B3LYP-D4/C-PCM with no outer waters predicts that the water-solvated [Ce(C₂H₄NO₂)₃(H₂O)₃] complex (tricapped trigonal prismatic, doublet, ligand bound by 3 amine N and 3 carboxyl O; ligand, in any protonation state: glycinate) has an oxygen–hydrogen bond length for the most positive hydrogen of 0.970 Å, a zero-point energy of 730.9 kJ mol⁻¹ and a coordination number of cerium of 9.
B3LYP-D4/C-PCM with no outer waters gives [Ga(C₅H₇NO₄)(H₂O)₃]⁺(aq) (octahedral, singlet, ligand bound by 1 amine N and 2 carboxyl O; ligand, in any protonation state: L-glutamate) an oxygen–hydrogen bond length for the most positive hydrogen of 0.974 Å, a zero-point energy of 546.6 kJ mol⁻¹ and a coordination number of gallium of 6.
B3LYP-D4/C-PCM with no outer waters predicts that [Ge(C₉H₆NO)(OH)₄]⁻(aq) (octahedral, singlet, ligand bound by 1 phenolic O and 1 ring N; ligand, in any protonation state: 8-hydroxyquinolinate) has an oxygen–hydrogen bond length for the most positive hydrogen of 0.967 Å, a zero-point energy of 483.1 kJ mol⁻¹ and a coordination number of germanium of 6.
B3LYP-D4/C-PCM with no outer waters predicts that the water-solvated [Ag(C₂H₈N₂)(OH)] complex (distorted T-shaped, singlet, ligand bound by 2 amine N; ligand, in any protonation state: ethylenediamine) has an oxygen–hydrogen bond length for the most positive hydrogen of 0.968 Å, a zero-point energy of 327.0 kJ mol⁻¹ and a coordination number of silver of 3.
B3LYP-D4/C-PCM with no outer waters predicts that [Co(C₉H₆NO)(H₂O)₄]⁺(aq) (octahedral, quartet, ligand bound by 1 phenolic O and 1 ring N; ligand, in any protonation state: 8-hydroxyquinolinate) has an oxygen–hydrogen bond length for the most positive hydrogen of 0.971 Å, a zero-point energy of 597.3 kJ mol⁻¹ and a coordination number of cobalt of 6.
B3LYP-D4/C-PCM with no outer waters predicts that aqueous-phase [Pb(C₃H₄N₂)₂(H₂O)₂]2+ (distorted seesaw, singlet, ligand bound by 2 ring N, protonated at ring N ×2; ligand, in any protonation state: imidazole) has an oxygen–hydrogen bond length for the most positive hydrogen of 0.971 Å, a zero-point energy of 508.6 kJ mol⁻¹ and a coordination number of lead of 4.